Simulation summary

| crystal | space group | case | functional | remark | result |
|---|---|---|---|---|---|
| Sc7InGa2S12 | P-1 | - | r2SCAN+rVV10 | - | G 30 GPa; modulus of elasticity 74 GPa |
| LuAg3Sb2S6 | R3 | (10-11) surface | r2SCAN+rVV10 | may be polar | surface energy per unit area 0.7 J/m^2 |
| BeGa2GeAs4 | I-42m | - | HSE | - | calculated band gap 1.4 eV |
| NaBiSe2 | R-3m | - | HSE | - | calculated smallest valence-to-conduction band separation at the same k-point 1.83 eV |